rhombohedral Au2AgSi in R-3m, no. 166; PBEsol; elastic-constant Debye temperature T_D: 173.3 K